Simulation summary

According to r²SCAN+U, orthorhombic vanadyl pyrophosphate (Pbcn, No. 60) has a distance to the next valence band of its spin of 0.00 eV.
According to r2SCAN, tetragonal Rb2PaMoO6 (I4/mmm, No. 139) has a distance to the next valence band of its spin of 1.87 eV.